Computed values

* Co-Ni-Al compound CoNiAl2 (Pmc2_1): DFT-HSE06 (remark: doubtful: it relaxed to a cell whose proportions differ from the given one's by over 8%) computed VBM–CBM gap 0.00 eV
* C2MoN2Zr3 (P-6m2): DFT-HSE06 electronic density of states near the Fermi level (within about 0.2 eV) 0.167 states/eV per atom
* NaCuSe (sodium copper selenide) (Cmcm), at 6 GPa: DFT (LDA) computed VBM–CBM gap 1.20 eV
* K3Sc3SeTe5 (Cm): TM computed VBM–CBM gap 0.92 eV
* Nb-Ni compound NbNi2 (P6/mmm), on the lattice of MoNi2: DFT-PBEsol (remark: without LO-TO splitting) ω_max(Γ) 308 cm-1
* CdHgZn2Se4 (Cm): r2SCAN+D4 (remark: doubtful: it includes the strain energy of another functional's geometry) enthalpy of formation -0.63 eV/atom
* Ir-Co-Ni compound Ir2CoNi (C2/m), +1.5% uniaxial strain along [100]: DFT-r2SCAN softest optical mode frequency at q = 0 (negative if unstable) 107.2 cm-1
* TaWTi (Amm2): DFT-HSE06 enthalpy of formation 0.01 eV/atom
* Ag4Br3I (Pm-3m): DFT-PBEsol atomic volume 23.9 Å³/atom
* I4Rb2Se (I4/mmm): DFT-PBEsol enthalpy of formation -1.03 eV/atom
* Rb2ScAgCl6 (Fm-3m): DFT-HSE06 computed minimum direct band gap 5.004 eV
* VFeSb (vanadium iron antimonide) (P6_3/mmc): DFT-r2SCAN (remark: doubtful) enthalpy of formation 0.19 eV/atom
* Ti-Pd-Cu compound TiPdCu (I4mm): DFT-PBEsol electronic density of states near the Fermi level (within about 0.2 eV) 0.617 states/eV per atom, mean Fermi speed 2.845 10⁵ m/s, isotropic shear modulus μ (Hill approximation) 51.47 GPa, Hill-averaged Young's modulus 140.6 GPa, C11 198.2 GPa, C12 184.4 GPa
* tetragonal zircon BiVO4 (I41/amd): r2SCAN+D3(BJ)-ATM static relative permittivity 44.9 [measured: BiVO4 (monoclinic scheelite): static permittivity 68 (ceramic, at microwave frequency)]
* Ge2O6ScTa (Amm2): DFT-HSE06 computed VBM–CBM gap 4.01 eV
* Li2MnSnSe4 (lithium manganese tin selenide) (I-4), -3% biaxial strain in the (001) plane: SCAN largest local spin magnetic moment μ_spin 4.382 Bohr magnetons
* F6RuSb (R-3): DFT-r2SCAN net magnetic moment μ 0.12 μB per atom
* W4MoC4 (I4/m), on the lattice of Ta4MoC4: PET-MAD-S 1.6 (machine-learned potential) softest optical mode frequency at q = 0 (negative if unstable) -52.71 cm-1
* V-Mn-Ir-Pt compound VMnIrPt (Pmmm): MACE-MPA-0 (machine-learned potential) softest optical mode frequency at q = 0 (negative if unstable) 96.77 cm-1
* S2Se2TiW (Cm): r2SCAN+rVV10 electronic density of states near the Fermi level (within about 0.2 eV) 0.455 states/eV per atom
* Cu2HgPbS4 (copper mercury lead sulfide) (I-42m): rVV10 electronic density of states near the Fermi level (within about 0.2 eV) 0.384 states/eV per atom
* Li-Cu compound Li3Cu (Fm-3m): WC enthalpy of formation 0.04 eV/atom
* MgCdZn2Te4 (magnesium cadmium zinc telluride) (P-42m): DFT-HSE06 computed VBM–CBM gap 2.16 eV
* AsCuFSr (P4/nmm), +1.12% shear strain between [100] and [001]: r2SCAN+rVV10 electronic density of states near the Fermi level (within about 0.2 eV) 0.352 states/eV per atom, strain-induced change in total energy 0.316 meV/atom, shear stress σs 0.507 GPa